First-principles data

When hexagonal MnCo (P$\bar{6}$m2, hexagonal) is calculated with DFT-PBEsol, the lowest optical phonon at the zone centre (negative if imaginary) is 224.2 cm⁻¹.